crystal & symmetry & method & plasma frequency ω$_p$ of the free electrons [eV] \\
\hline
hexagonal Pd$_2$Pb$_3$ & No. 194 & r2SCAN, from the optical spectrum & 5.98 \\